Simulation summary

DFT (r2SCAN) gives Si replacing Al in the TiN(001) / a-Al2O3 / TiN(001) stack with 5.2 O atoms per nm² in excess (2.2 angstrom from the electrode's outer atomic plane at interface no. 1, bonding partners 1 N and 5 O, 8.6×10¹³ per square centimetre) (remark: one site in one model; only its sign was checked against measurements) a shift of the electron barrier (positive if the effective work function rises) of -0.16 eV. DFT (PBEsol) gives interstitial F in a stack of monoclinic HfO2(010) between TiN(001) electrodes (2.0 Å from the electrode's outer plane at interface 1, 9.4×10¹³ per cm²) (remark: one site in one model; the defect moves or rebonds away from this site; includes another atom's leaving its site; includes a wider rearrangement of the stack; only its sign was checked against measurements) a shift of the electron barrier (positive if the effective work function rises) of 0.30 eV. LAK predicts that an O vacancy in a stack of amorphous Ta2O5 between TiN(001) electrodes (2.1 Å from the electrode's outer plane at interface 2, at a site bonded to 2 Ta + 1 Ti, 8.6×10¹³ per cm²) (remark: one site in one model; the oxide holds a little charge at the Fermi level; only its sign was checked against measurements) has a shift of the electron barrier (positive if the effective work function rises) of -0.04 eV. hybrid DFT (HSE06) gives interstitial H in a stack of orthorhombic Hf0.5Zr0.5O2 between TiN(111) electrodes (N = 6.3×10¹³ cm⁻², 1.8 Å from the electrode's outermost plane at interface 1) (remark: one site in one model; the oxide holds a little charge at the Fermi level; run without spin; only its sign was checked against measurements) a shift of the electron barrier (positive if the effective work function rises) of 0.00 eV. hybrid DFT (HSE06) gives Mg doping on the Al site in an amorphous Al2O3 capacitor stack with Mo(110) electrodes on both sides (2.9 Å from the outermost electrode plane at interface 1, site bonded to 4 O, 8.9×10¹³ cm⁻²) (remark: one site in one model; includes another atom's leaving its site; includes a wider rearrangement of the stack; another form of the defect shifts it differently; only its sign was checked against measurements) a shift of the electron barrier (positive if the effective work function rises) of -0.19 eV. LAK predicts that Al_Zr in the TiN(001)–m-ZrO2(010)–TiN(001) capacitor stack (2.4 angstrom from the electrode's outer atomic plane at interface no. 1, bonding partners 1 N and 6 O, 9.2×10¹³ per square centimetre) (remark: one site in one model; only its sign was checked against measurements) has a shift of the electron barrier (positive if the effective work function rises) of 0.13 eV. hybrid DFT (HSE06) predicts that La replacing Al in the W(110) / a-Al2O3 / W(110) stack with 6.2 O atoms per nm² in excess (2.9 Å from the outermost electrode plane at interface 1, site bonded to 4 O, 8.8×10¹³ cm⁻²) (remark: one site in one model; includes a wider rearrangement of the stack; only its sign was checked against measurements) has a shift of the electron barrier (positive if the effective work function rises) of 0.31 eV. LAK predicts that interstitial F in a stack of amorphous HfO2 and amorphous SiO2 between TiN(001) electrodes with 1.7 more O per nm² (1.8 Å from the electrode's outer plane at interface 1 (with the amorphous HfO2), 8.6×10¹³ per cm²) (remark: one site in one model; includes a wider rearrangement of the stack; only its sign was checked against measurements) has a shift of the electron barrier (positive if the effective work function rises) of -0.17 eV. LAK predicts that O replacing N in the TaN(001) / a-HfO2 / TaN(001) stack with 4.8 O atoms per nm² in excess (at a depth of 4.4 Å into the electrode from interface 1, bonded to 6 Ta, 8.0×10¹³ cm⁻²) (remark: one site in one model; only its sign was checked against measurements) has a shift of the electron barrier (positive if the effective work function rises) of 0.00 eV. hybrid DFT (HSE06) predicts that an O vacancy in a stack of amorphous SiO2 sandwiched between W(110) electrodes, with an excess of 1.8 O per nm² (site in the amorphous SiO2 film with 2 Si bonds, 3.8 Å from the electrode's outermost plane at interface 2, 8.8×10¹³ cm⁻²) (remark: one site in one model; includes a wider rearrangement of the stack; only its sign was checked against measurements) has a shift of the electron barrier (positive if the effective work function rises) of 0.01 eV. DFT (PBEsol) predicts that C on O's site in a stack of amorphous HfO2 between Ti3AlC(001) electrodes (in the electrode's outer plane at interface 1, at a site bonded to 1 Al + 2 Hf, 7.2×10¹³ per cm²) (remark: one site in one model; the defect moves or rebonds away from this site; includes a wider rearrangement of the stack; another form of the defect shifts it differently; the oxide holds a little charge at the Fermi level; only its sign was checked against measurements) has a shift of the electron barrier (positive if the effective work function rises) of 0.13 eV. DFT (PBEsol) predicts that an O vacancy in a stack of orthorhombic Hf0.5Zr0.5O2 between W(001) electrodes with 6.0 more O per nm² (2.1 angstrom from the electrode's outer atomic plane at interface no. 1, bonding partners 1 W and 2 Zr, 7.5×10¹³ per square centimetre) (remark: one site in one model; only its sign was checked against measurements) has a shift of the electron barrier (positive if the effective work function rises) of -0.14 eV. hybrid DFT (HSE06) predicts that a Ru vacancy in a stack of amorphous HfO2 between Ru(0001) electrodes (at a depth of 4.2 Å into the electrode from interface 1, bonded to 12 Ru, 10.5×10¹³ cm⁻²) (remark: one site in one model; run without spin; only its sign was checked against measurements) has a shift of the electron barrier (positive if the effective work function rises) of -0.05 eV. DFT (PBEsol) predicts that N doping on the O site in an amorphous ZrO2 capacitor stack with Pt(111) electrodes on both sides (1.0 angstrom from the electrode's outer atomic plane at interface no. 1, bonding partners 1 Pt and 3 Zr, 9.9×10¹³ per square centimetre) (remark: one site in one model; the defect moves or rebonds away from this site; includes a wider rearrangement of the stack; another form of the defect shifts it differently; only its sign was checked against measurements) has a shift of the electron barrier (positive if the effective work function rises) of -0.10 eV. hybrid DFT (HSE06) gives Si substituting for Hf in a Pt(111)/monoclinic HfO2(010)/Pt(111) stack (interface 1, m-HfO2 side, 3.2 Å from the electrode's surface plane, site bonded to 7 O, 9.4×10¹³ /cm²) (remark: one site in one model; the defect moves or rebonds away from this site; run without spin; only its sign was checked against measurements) a shift of the electron barrier (positive if the effective work function rises) of -0.13 eV. DFT (PBEsol) gives a V_N in an a-SiO2 stack with TaN(001) electrodes on both sides and 4.0 excess O/nm² (at a depth of 4.4 Å into the electrode from interface 1, bonded to 6 Ta, 8.0×10¹³ cm⁻²) (remark: one site in one model; only its sign was checked against measurements) a shift of the electron barrier (positive if the effective work function rises) of -0.14 eV. DFT (r2SCAN) gives TaC(001)/m-HfO2(001)/TaC(001) stack with an interstitial O (N = 7.5×10¹³ cm⁻², 2.6 Å from the electrode's outermost plane at interface 1) (remark: one site in one model; the defect moves or rebonds away from this site; includes a wider rearrangement of the stack; only its sign was checked against measurements) a shift of the electron barrier (positive if the effective work function rises) of 0.32 eV. LAK gives V_O defect in a stack of a-Al2O3 sandwiched between Ru(0001) electrodes (2.1 angstrom from the electrode's outer atomic plane at interface no. 1, bonding partners 2 Al and 1 Ru, 10.5×10¹³ per square centimetre) (remark: one site in one model; only its sign was checked against measurements) a shift of the electron barrier (positive if the effective work function rises) of -0.51 eV. DFT (r2SCAN) gives La substituting for Hf in a W(110)/monoclinic HfO2(010)/W(110) stack (2.6 Å from the outermost electrode plane at interface 1, site bonded to 5 O, 9.4×10¹³ cm⁻²) (remark: one site in one model; only its sign was checked against measurements) a shift of the electron barrier (positive if the effective work function rises) of 0.07 eV. LAK predicts that N_i in the Mo(110)/a-SiO2/Mo(110) stack with 1.8 excess O per nm² (8.9×10¹³ cm⁻² in the outer plane of the electrode at interface 1) (remark: one site in one model; includes a wider rearrangement of the stack; only its sign was checked against measurements) has a shift of the electron barrier (positive if the effective work function rises) of -0.13 eV. DFT (PBEsol) predicts that an O vacancy in a stack of amorphous SiO2 between Pt(111) electrodes (1.7 Å from the electrode's outer plane at interface 2, at a site bonded to 2 Pt + 1 Si, 9.9×10¹³ per cm²) (remark: one site in one model; includes a wider rearrangement of the stack; another form of the defect shifts it differently; only its sign was checked against measurements) has a shift of the electron barrier (positive if the effective work function rises) of -0.19 eV.